crystal, symmetry, system, method, remark, EA [eV]
(010)-oriented BaAg2SnS4 surface, No. 23, 3.6 Å film, WC, -, 3.86
SnSb2Se2Te2, R3m, "sheet, 1 layer", r²SCAN+rVV10, doubtful, 4.36